Computed values

When a surface N atom (bonded to Si, and to Mo of the adsorbate; accepting an H bond from N; 0.1 Å below the adsorbate-free surface's top heavy atom) beside the adsorbed product of the step N-H* + MoF6 → N-MoF5* + HF on β-Si3N4(0001) with 6.0 NH2 and 6.0 NH per nm² (coverage 0.67 per nm²) is calculated with r2SCAN ΔSCF on r2SCAN+rVV10 geometries (remark: its lab check passed, but had no case like this; the product may have lower forms; less sure, as electrons probably drifted into a level that the hole pulls down), the EB(N 1s) (adsorbate-free surface E_vac = 0, calibrated to one experimental line) is 400.54 eV, the N 1s chemical shift referenced to the substrate's own N 1s line is 0.12 eV and the screening component of the substrate-referenced nitrogen 1s binding-energy shift is -0.34 eV.